formula  symmetry  case  method  remark  result
Ca3Sn2O7  Cmc21  (0 1 0)-oriented surface, 4 O termination above 3 O  r2SCAN meta-GGA  -  surface relaxation Δz of the outer O atoms (relative to the slab center, outward positive) -0.18 Å
ZnWO3F2  Cmcm  Tm atom occupying a Zn lattice site (Tm_Zn), at the defect's most favorable μ limit  r2SCAN with HSE06 band edges  further charges may be stable  formation energy with the Fermi level at midgap -0.39 eV
ordered MgSe0.5S0.5  R-3m  Yb atom occupying a Mg lattice site (Yb_Mg), at the defect's most favorable μ limit  r2SCAN with HSE06 band edges  -  defect formation energy of the +2 charge state for EF at the valence band edge -0.27 eV; defect formation energy of the +1 charge state for EF at the valence band edge -0.82 eV; defect formation energy of the 0 charge state for EF at the valence band edge 0.45 eV
BaNb4O11  P6322  (10-10)-oriented surface, a half-occupied layer of Nb2O2 termination above 2 O and 2 O, from the bulk band edges  r2SCAN meta-GGA  -  CBM depth below vacuum 5.24 eV
CaGe2O5  Pbam  (201) surface, ending in O over CaGe2O2, from the bulk band edges  r2SCAN meta-GGA  -  CBM depth below vacuum 3.80 eV
Mn13Si3  P4mm  (1 0 0)-oriented surface, Mn2Si2 termination above 4 Mn  r2SCAN meta-GGA  -  electron work function 3.88 eV
CaNiZnSi2  I-4m2  (0 0 1)-oriented surface, a half-occupied layer of Si termination above NiZn  r2SCAN meta-GGA  -  electron work function 4.70 eV
BaW2TeO9  P21  missing O atom (v_O), position 2a, x/a = 0.21, y/b = 0.68, z/c = 0.06  HSE06 hybrid DFT  -  (+2/0) transition level above the valence band 3.38 eV; (+2/0) transition level below the conduction band 1.23 eV
diamond cubic Si  Fd-3m  Fe on Si's site, in the growth that favours it most  r2SCAN with HSE06 band edges  further charges may be stable  formation energy with the Fermi level at midgap 3.38 eV
diopside (calcium magnesium metasilicate)  -  (0 0 1)-oriented surface, a half-occupied layer of O termination above O, from the bulk band edges  r2SCAN meta-GGA  -  ionization potential 7.51 eV
Y2ZnS4  Pnma  vanadium atom occupying a Zn lattice site  r2SCAN with HSE06 band edges  further charges may be stable  (0/-1) acceptor level above the valence band 3.14 eV; (0/-1) acceptor level below the conduction band 0.24 eV
NiCu3  Pm-3m  manganese dissolved at low concentration  r2SCAN meta-GGA  it replaces Cu  dissolution enthalpy under solute-saturated conditions 0.32 eV; ΔV 2.7 Å³ per solute atom; solute magnetic moment 3.7 Bohr magnetons
Ti6O  P-31c  O_i diffusion, path: the easiest  r2SCAN on a learned potential's paths  -  E_mig 2.28 eV
hexagonal antiperovskite Ba3SbN  -  (10-11)-oriented surface, a half-occupied layer of N termination above 2 Ba, from the bulk band edges  HSE06 hybrid DFT  -  CBM depth below vacuum 1.10 eV
schiavinatoite (NbBO4)  -  (1 1 0)-oriented surface, 2 O termination above NbB, from the bulk band edges  HSE06 hybrid DFT  -  CBM depth below vacuum 4.95 eV
meyerhofferite (CaB3O3(OH)5·H2O)  -  (0 0 1)-oriented surface, H termination above H and O3H2  r2SCAN+rVV10  -  surface energy 0.28 J/m2
Cs3InP2  P-1  (0 0 1)-oriented surface, Cs termination above Cs and P, from the bulk band edges  HSE06 hybrid DFT  -  CBM depth below vacuum 0.73 eV
LaYCu2O2Te2  P4mm  neutral Y vacancy, Y-rich  r2SCAN meta-GGA  -  ΔEf 6.25 eV
β-gallium oxide  C2/m  Cl atom occupying an O lattice site neighboring a Be atom occupying a Ga lattice site (Cl_O–Be_Ga)  r2SCAN meta-GGA  -  complex binding energy (positive if bound) for (Be_Ga–Cl_O) (q = +2) formed from Be_Ga (q = +1) + Cl_O (q = +1) 0.12 eV; complex binding energy (positive if bound) for (Be_Ga–Cl_O) (q = +1) formed from Be_Ga (q = 0) + Cl_O (q = +1) 0.91 eV; complex binding energy (positive if bound) for (Be_Ga–Cl_O) (q = 0) formed from Be_Ga (q = -1) + Cl_O (q = +1) 1.38 eV
α-sodium ferrite  R-3m  (10-11)-oriented surface, a half-occupied layer of Na termination above O, from the bulk band edges  r2SCAN+U  -  CBM depth below vacuum 2.36 eV
CuNbO3  C2/m  (1 1 0)-oriented surface, O termination above O and Cu, from the bulk band edges  HSE06 hybrid DFT  -  CBM depth below vacuum 4.38 eV
KCdGeAs2  P-1  (010) surface, ending in Cd over 2 As  r2SCAN+rVV10  -  direction-averaged surface stress (tensile positive) 0.0 N/m
Y3Au3Bi4  I-43d  Mg atom occupying an Y lattice site (Mg_Y), at the defect's most favorable μ limit  r2SCAN+rVV10 with HSE06 band edges  -  defect formation energy of the 0 charge state for EF at the valence band edge 1.32 eV; defect formation energy of the -1 charge state for EF at the valence band edge 1.32 eV
Ba2Ca(BO3)2  C2/m  (1 1 -2)-oriented surface, O termination above O and Ba, from the bulk band edges  HSE06 hybrid DFT  -  ionization potential 5.64 eV